Computed values

AlAsO3 (R-3) by a fit to the RPA's screening (on r2SCAN's bands) => range-separation parameter 1.35 Å⁻¹
Zn2GeO4 (Pnma) by DD-RSH-CAM with spin-orbit coupling => calculated Eg 6.12 eV; vs experiment: Zn2GeO4 (R-3): band gap 4.68 eV